Simulation summary

Formula, Theory, Remark, Migration barrier of the pair of substitutional Hf and a vacancy on Ir sites [eV]
"Hf diffusion in the fcc Ir matrix, away from grain boundaries", r²SCAN, this method missed its lab check, 2.68